{"compound": "bare Ru(0001) slab", "system": "reaction Hf(NMe2)4 → C8H23HfN4* + H* (by C-H scission; Hf(NMe2)4 = tetrakis(dimethylamido)hafnium) at a full inhibitor layer of acetic acid (bound by AcOH → C2H3O2* + ½ H2; 7.6 per nm²), less one molecule per cell,, 1.57 nm² of surface per supercell", "method": "r2SCAN+rVV10", "remark": "not checked against measurements; a product has no bond to the surface, and might desorb", "adsorbed-product state energy with respect to the isolated reactants [eV]": 0.15}